Computed values

Formula, Space group, Case, Functional, Remark, Result
calcium iridium boride Ca2Ir5B4, "Fmmm, #69", "(010) facet, terminated by 2 B, with 4 Ir beneath", DFT (r2SCAN), -, work function φ 5.4 eV
α-Al2O3, "R-3c, #167", complex formed by a hafnium atom occupying an aluminum lattice site and a germanium atom occupying an aluminum lattice site, PBE0, some electrons of Ge_Al–Hf_Al(-4) may be the host's own; Ge_Al–Hf_Al(-4) may not be converged; the host may rearrange around Ge_Al–Hf_Al(-4), E(4-/2-) - E_VBM 8.47 eV